Simulation summary

One impact of a neutral 25 eV F atom on free monolayer of h-BN (incident along the normal, aimed at a point 0.1 Å from the highest B atom, on a line that passes 0.10 Å from B at the top and 1.38 Å from N at the top, slab at 0 K) was studied in r²SCAN molecular dynamics (remark: an atom too slow to escape was removed all the same; one trajectory, not a mean), where its kinetic energy of the atoms remaining in or on the target in the last MD frame (595 fs) equals 7.16 eV, its final ΔE_pot (t = 595 fs) equals 8.31 eV and its energy transferred to the surrounding solid, modelled by damping, over the full 595 fs trajectory equals 9.59 eV. Within r²SCAN molecular dynamics, one impact of a neutral 35 eV Ar atom on Mo(110), with half a layer of O in threefold hollows (2×1) (incident along the normal, aimed at a point 0.1 Å from the highest atom, which is O, on a line that passes 0.10 Å from O 1.1 Å above the top and 1.65 Å from Mo at the top, slab at 0 K) (remark: one trajectory, not a mean) is found to have a kinetic energy of the atoms remaining in or on the target in the last MD frame (351 fs) of 7.85 eV, a final ΔE_pot (t = 351 fs) of 15.02 eV and an energy transferred to the surrounding solid, modelled by damping, over the full 351 fs trajectory of 9.73 eV. Within r²SCAN molecular dynamics, one impact of a neutral 50 eV Ar atom on amorphous SiO2 with free OH at a surface density of 1.4 groups/nm² (incident at 55° from the normal, on a line that passes 1.36 Å from O 3.6 Å below the top and 1.60 Å from O 4.2 Å below the top, slab at 0 K) (remark: the total energy wasn't well conserved; one trajectory, not a mean; a learned potential made the glass) is found to have a kinetic energy of the atoms remaining in or on the target in the last MD frame (535 fs) of 7.78 eV, a final ΔE_pot (t = 535 fs) of 11.05 eV and an energy transferred to the surrounding solid, modelled by damping, over the full 535 fs trajectory of 32.35 eV. One impact of a neutral 50 eV Ar atom on (2×1)-reconstructed silicon (100) surface with one bromine atom bonded to each dimer atom (incident at 75° from the normal, on a line that passes 1.18 Å from Br 2.1 Å above the top and 0.66 Å from Br 2.1 Å above the top, slab at 0 K) was studied in r²SCAN molecular dynamics (remark: one trajectory, not a mean), where its kinetic energy of the atoms remaining in or on the target in the last MD frame (229 fs) equals 2.13 eV, its final ΔE_pot (t = 229 fs) equals 1.34 eV and its energy transferred to the surrounding solid, modelled by damping, over the full 229 fs trajectory equals 0.57 eV.